AgPd4Sr [F-43m, no. 216], substitutional calcium impurity at the strontium site, 1 in every 4 substituted / r²SCAN+SOC / energy of substitution: -0.3 eV